Simulation summary

rhombohedral Ba₃Cr₂S₆ (space group R-3c), neutral interstitial Ba (Baᵢ), relative to the pure elements, supercell of 44 atoms by r2SCAN (remark: not the ground state) -> energy of formation 0.0 eV
orthorhombic Cu₂HgSiSe₂Te₂ (space group Fmm2), neutral Hg antisite on the Si site (HgSi), relative to the pure elements, supercell of 32 atoms by r²SCAN+D3(BJ)-ATM (remark: doubtful: it includes the strain energy of another functional's geometry) -> energy of formation 0.9 eV
monoclinic AgGeTaO₅ (space group C2/c), neutral H at an interstitial site (Hᵢ), relative to the pure elements, supercell of 32 atoms by PBEsol -> energy of formation 1.0 eV
WCoPt (space group Imm2), neutral W-on-Pt antisite, 27-atom cell, from the pure elements by vdW-DF2 (remark: doubtful: it includes the strain energy of another functional's geometry) -> energy of formation 1.2 eV
tetragonal CrFe₂Pt₉ (space group P4/mmm), neutral Cr antisite on the Fe site (CrFe), relative to the pure elements, supercell of 48 atoms by r2SCAN (remark: not the ground state) -> energy of formation -0.2 eV
tetragonal TaPt₁₂Al₃ (space group P4/mmm), neutral Al monovacancy (VAl) (site 2 of 2), relative to the pure elements, supercell of 32 atoms by TM (remark: doubtful: it includes the strain energy of another functional's geometry) -> energy of formation 3.9 eV
trigonal Bi₃TeS₂ (space group P-3m1), neutral Bi monovacancy (VBi) (next to 6 S), relative to the pure elements, supercell of 48 atoms by r²SCAN+D4 (remark: doubtful) -> energy of formation 2.9 eV
Y3AlO (space group Pm-3m), neutral O vacancy, 40-atom cell, from the pure elements by r2SCAN -> energy of formation 7.0 eV
tetragonal YPd₉In₂ (space group P4/mmm), neutral In monovacancy (VIn), relative to the pure elements, supercell of 24 atoms by vdW-DF2 (remark: doubtful: it includes the strain energy of another functional's geometry) -> energy of formation 1.3 eV
monoclinic In₅AlAs₃Sb₃ (space group Pm), neutral As monovacancy (VAs) (site 1 of 3), relative to the pure elements, supercell of 24 atoms by r²SCAN+D3(BJ)-ATM -> energy of formation 2.5 eV
triclinic Pb₃SSe₂ (space group P-1), neutral interstitial Pb (Pbᵢ), relative to the pure elements, supercell of 24 atoms by r²SCAN+SOC (remark: doubtful: it includes the strain energy of another functional's geometry) -> energy of formation 2.4 eV
monoclinic Pb₇S₄Se₃ (space group Cm), neutral Pb monovacancy (VPb) (site 6 of 7), relative to the pure elements, supercell of 42 atoms by N12 (remark: doubtful: it includes the strain energy of another functional's geometry) -> energy of formation 2.1 eV
tetragonal Cd₄Se₃Te (space group P-4m2), neutral Te antisite on the Se site (TeSe) (site 2 of 2), relative to the pure elements, supercell of 32 atoms by vdW-DF-cx (remark: doubtful: it includes the strain energy of another functional's geometry) -> energy of formation 0.6 eV
tetragonal Cu₅S₄ (space group I-42m), neutral Cu monovacancy (VCu) (site 2 of 3), 36-atom supercell, Cu-rich conditions by r2SCAN (remark: doubtful: it includes the strain energy of another functional's geometry) -> energy of formation 1.4 eV
tetragonal Ga₄PAs₂Sb (space group P-4m2), neutral Ga monovacancy (VGa) (next to 2 As and 2 Sb), relative to the pure elements, supercell of 32 atoms by SevenNet-0 (machine-learned potential) -> energy of formation 1.3 eV
trigonal Zr₃SeTe₅ (space group P3m1), neutral H at an interstitial site (Hᵢ), relative to the pure elements, supercell of 36 atoms by LDA (remark: doubtful: it includes the strain energy of another functional's geometry) -> energy of formation 0.5 eV
hexagonal ScAl₂P₃ (space group P-6m2), neutral Al antisite on the Sc site (AlSc), relative to the pure elements, supercell of 24 atoms by PET-OMat-S (machine-learned potential) -> energy of formation 2.5 eV
orthorhombic Mn₂Au₃ (space group Fmmm), neutral Au monovacancy (VAu) (10-fold site), 30-atom supercell, Mn-rich conditions by r2SCAN (remark: doubtful: it includes the strain energy of another functional's geometry) -> energy of formation 0.8 eV
trigonal TlSbTeO₆ (space group P312), neutral Xe at an interstitial site (Xeᵢ), relative to the pure elements, supercell of 27 atoms by HSE06 (remark: doubtful: it includes the strain energy of another functional's geometry) -> energy of formation 3.0 eV
orthorhombic Mn₃Fe₆CoPt₂ (space group Pmm2), neutral Mn monovacancy (VMn) (site 1 of 3), relative to the pure elements, supercell of 48 atoms by PET-OMat-S (machine-learned potential) -> energy of formation 1.7 eV
rhombohedral Na₂TiTeO₆ (space group R-3), neutral Ti antisite on the Te site (TiTe), relative to the pure elements, supercell of 40 atoms by PET-OMat-S (machine-learned potential) -> energy of formation -3.3 eV
monoclinic ScZr₂Au₆ (space group C2/m), neutral Zr antisite on the Au site (ZrAu) (next to 5 Au, 1 Sc and 4 Zr), relative to the pure elements, supercell of 27 atoms by r²SCAN+SOC (remark: doubtful: it includes the strain energy of another functional's geometry) -> energy of formation 1.4 eV
monoclinic Cd₅HgSe₄Te₂ (space group Cm), neutral Te monovacancy (VTe) (next to 3 Cd and 1 Hg), relative to the pure elements, supercell of 36 atoms by r²SCAN+SOC (remark: doubtful: it includes the strain energy of another functional's geometry) -> energy of formation 1.9 eV
orthorhombic Ag₁₄GaSn (space group Amm2), neutral Ag monovacancy (VAg) (site 7 of 7), relative to the pure elements, supercell of 32 atoms by HSE06 (remark: doubtful: it includes the strain energy of another functional's geometry) -> energy of formation 0.7 eV